Calculated properties

formula	space group	system	theory	remark	result
GeSiO3	R-3	-	HSE06@PBE	-	theoretical energy band gap 3.8 eV
K2PtCl4 (potassium tetrachloroplatinate)	P4/mmm	neutral vacancy on the Cl sublattice, 28-atom cell, μ_i = μ_i(pure element)	DFT-r2SCAN	-	energy of formation 3.1 eV
WHfO5	Pm	-	DFT-PBEsol	doubtful	theoretical energy band gap 0.6 eV
YTiSi	P4/nmm	(100) surface, 6.1 Å film	DFT-r2SCAN	doubtful	electron work function 3.6 eV
NiBaS2(1 0 0)	P4/nmm	8.7 Å slab	DFT-r2SCAN	doubtful: it includes the strain energy of another functional's geometry	surface energy per unit area 0.7 J/m²
AlGaInAs3	P3m1	neutral As-on-In antisite defect, 24-atom cell, μ_i = μ_i(pure element)	DFT-r2SCAN	doubtful: it includes the strain energy of another functional's geometry	energy of formation 1.9 eV
Si8GeC5Sn2	Cm	-	GFN1-xTB (tight binding)	-	near-Fermi-level density of states (DOS, window half-width ≈ 0.4 eV) 0.125 states/eV per atom; ΔE_mix vs. P3m1 Si4Ge3Sn and P3m1 Si4C3Sn 76.69 meV per atom
In2AlGa3N6(10-10)	P31m	14.8 Å slab	DFT-PBEsol	-	average nearest-neighbour interatomic distance 1.936 Å; film thickness t from the outermost nuclear positions 13.10 Å; closest atom–atom distance 1.845 Å
GeMgSSe	Pmm2	Cu on the Ge site, on 1 of 8 sublattice sites	DFT-PBE	-	theoretical electronic gap between occupied and empty levels 0.000 eV
NiMoSi	F-43m	Al on the Si site, on 1 of 8 sublattice sites	DFT-PBE	-	near-Fermi-level density of states (DOS, window half-width ≈ 0.4 eV) 1.007 states/eV per atom; spin polarization near the Fermi level 23.74 %; net magnetic moment of the simulation cell (spin only) 12.03 Bohr magnetons; maximum spin magnetic moment on a single atom 1.092 Bohr magnetons
Pt3Co2Ru2Ge2Si2	P3m1	-	MACE-MPA-0 (machine-learned potential)	-	ΔH_f -0.2 eV per atom
1T-TiSSe	P3m1	sheet, 1 layer	r2SCAN+SOC	-	electron work function 5.5 eV